Crystal, Space group, System, experiment, Theory, Remark, Result
FePtSi4, "R-3m, rhombohedral", "neutral vacancy on the Pt sublattice (VPt), 24-atom supercell, referenced to the pure elements", -, DFT-PBEsol, -, formation enthalpy 3.51 eV
FeCoAl2, Fm-3m, -, -, DFT-PBE, -, a-axis lattice constant 5.719 angstrom; theoretical density 5.992 g/cm³; ⟨dNN⟩ 2.476 angstrom; average distance from Co to its 8 nearest neighbors 2.476 angstrom
aluminum arsenide(110) surface, -, 4.0-Å-thick slab, AlAs (F-43m): electron affinity = 3.5 eV (300 K), PBE+D3(BJ), -, electron affinity (EA) 3.76 eV
CrGeTe2, Pnnm, -, -, DFT (LDA), -, magnetic moment 1.00 μB per atom
Al3As2Sb, "P3m1, trigonal", "Si on the Sb site (SiSb), 1-in-4 replacement", -, DFT-PBE, doubtful: it includes the strain energy of another functional's geometry, ΔE_sub 0.79 eV
AuInSn, "R-3m, rhombohedral", -, -, PBE+D3(BJ), -, electronic density of states near the Fermi level (within about 0.2 eV) 0.363 states/eV per atom
ScAlN2, P-6m2, "(11-20) surface, 3.5 Å film", -, PET-MAD-S 1.6 (machine-learned potential), -, surface formation energy 1.51 J/m2
InAl4P3As2, Cm, "Ge substituting for P (next to 4 Al), 1 in 9", -, WC, "doubtful: the moment doesn't fit the electron count, so bands are partly filled on this k-mesh", cell spin magnetic moment 0.589 μB; largest local magnetic moment (spin contribution) 0.043 μB
FeB-type titanium monosilicide(010) surface, "Pnma, orthorhombic", 3.6-Å-thick slab, -, DFT (r2SCAN), -, electronic density of states near the Fermi level (within about 0.2 eV) 0.639 states/eV per atom
GaAlSb2, Pmc21, "(010) surface, 15.2 Å film", -, DFT-PBE, -, surface formation energy 0.46 J/m2
titanium nitride, -, -, "a = 4.242 Å (cubic), density = 5.43 g/cm³ (theoretical (fully dense) value)", DFT (LDA), -, a-axis lattice constant 4.176 angstrom; theoretical density 5.642 g/cm³; ⟨dNN⟩ 2.088 angstrom; minimum nearest-neighbour distance 2.088 angstrom
Ti3SnS8, -, "Bi on the Ti site (BiTi) in a sheet, 1-in-9 replacement", -, PET-OMat-S (machine-learned potential), -, ΔE_sub 3.70 eV
CrAlB3(010) surface, "Cm, monoclinic", 7.3-Å-thick slab, -, DFT-PBEsol, doubtful, electronic density of states near the Fermi level (within about 0.2 eV) 0.428 states/eV per atom
GeSi2, "P-1, triclinic", "neutral antisite Ge on the Si sublattice (GeSi) (site 4 of 4), cell size N_atoms = 24", -, DFT-PBE, -, calculated widest band gap in the vicinity of the Fermi level 0.515 eV; calculated gap between the highest occupied and lowest unoccupied levels 0.515 eV
RhIrO4, Cmmm, "neutral O interstitial, 24-atom cell", -, DFT (r2SCAN), -, electronic density of states near the Fermi level (within about 0.4 eV) 0.447 states/eV per atom
SnGeSeTe, "R3m, rhombohedral", -, -, PET-OMAD-S (machine-learned potential), -, stiffness matrix element C44 33.11 GPa; isotropic Poisson ratio (VRH) 0.248; longitudinal sound velocity vl (polycrystalline) 3.384 km/s; isotropic aggregate VS 1.957 km/s; elastic Debye temperature θD 217.5 K
Ru2CoCu, Pmmm, "(110) surface, 8.4 Å film", -, DFT-PBEsol, doubtful, surface formation energy 2.29 J/m2
Cu3Sn, P63/mmc, "Fe substituting for Cu, 1 in 18", -, DFT-PBEsol, -, a-axis lattice constant 5.482 angstrom; c 4.252 angstrom; mean dopant–neighbour distance over the 12 closest atoms 2.677 angstrom; atomic volume change ΔΩ/Ω0 -0.108 %
Pb4S2SeTe, "P2/m, monoclinic", -, -, MACE-MPA-0 (machine-learned potential), -, bulk modulus B 43 GPa
ordered AlP0.6As0.4(11-20) surface, "R3m, rhombohedral", 7.9-Å-thick slab, -, DFT-PBE, doubtful: it includes the strain energy of another functional's geometry, surface formation energy 0.81 J/m2
Ga2Al3Sb5, C2, "(100) surface, 14.5 Å film", -, DFT-PBE, doubtful: it includes the strain energy of another functional's geometry, surface formation energy 0.78 J/m2
InBP2(11-20) surface, "R3m, rhombohedral", 5.5-Å-thick slab, -, rev-vdW-DF2, doubtful: it includes the strain energy of another functional's geometry, surface formation energy 0.29 J/m2
ordered Ge0.5Si0.5O2(001) surface, "P21, monoclinic", 21.1-Å-thick slab, -, HSE06@PBE, -, ionisation energy 9.47 eV
cobalt aluminide, "R-3m, rhombohedral", -, -, DFT-PBE, -, electronic density of states near the Fermi level (within about 0.4 eV) 0.892 states/eV per atom; spin polarization ratio near the Fermi energy -28.65 %; largest local magnetic moment (spin contribution) 0.664 μB
nickel(111) surface, -, 4.0-Å-thick slab, -, AM05, -, magnetic moment 0.68 μB per atom
Nb2AlC MAX phase, "P63/mmc, hexagonal", "neutral vacancy on the C sublattice (VC), cell size N_atoms = 32", -, DFT (r2SCAN), -, average outward displacement of the defect's nearest neighbors 0.010 angstrom; maximum host-atom displacement 0.021 angstrom
W3MoTe8, Pm, -, -, PBE+D3(BJ), -, E_form -0.12 eV per atom
hexagonal diamond silicon(0001) surface, "P63/mmc, hexagonal", 15.9 Å thick hydrogen-passivated film, "bulk Si (diamond structure, Fd-3m): smallest direct gap = 3.35 eV (at Gamma point)", HSE06@PBE, -, calculated min. direct gap 1.847 eV
GaAlN2, P3m1, "(11-20) surface, 4.8 Å film", -, DFT (LDA), -, electron affinity (EA) 4.30 eV
Mo3B2(100) surface, "P4/mbm, tetragonal", 12.0-Å-thick slab, -, DFT-PBE, -, electronic density of states near the Fermi level (within about 0.2 eV) 0.557 states/eV per atom
PdTeSe, "P3m1, trigonal", "Cl on the Se site (ClSe), 1-in-9 replacement", -, DFT (LDA), -, ΔE_sub -0.28 eV
K2PtSi2, P-3m1, "(11-20) surface, 5.7 Å film", -, DFT (r2SCAN), "doubtful: the cells may differ in a second way, such as a distortion that only some of them made, so their differences needn't come from the stated change", surface formation energy 0.20 J/m2